Computed values

| Compound | Symmetry | Method | Volume [Å³ per atom] |
|---|---|---|---|
| IrNiSi₂ | Pmc2₁ | DFT-PBE | 13.4 |
| GeSnSSe | R3m | DFT-r2SCAN | 24.8 |